Simulation summary

GeC (germanium carbide) (space group R-3m) was studied in LDA, where its directional harmonic mean hole mass ⟨1/mh*⟩⁻¹ equals 0.308 m₀. C54 titanium disilicide (-2% biaxial strain in the (001) plane) was studied in PW91, where its density of states within about 0.2 eV of the Fermi energy equals 0.364 states/eV per atom.